Computed values

orthorhombic O3PrRu (#62) by r2SCAN -> formation energy per atom -2.33 eV/atom
defect stannite zinc indium selenide (#121) by r²SCAN+rVV10 -> formation energy per atom -0.74 eV/atom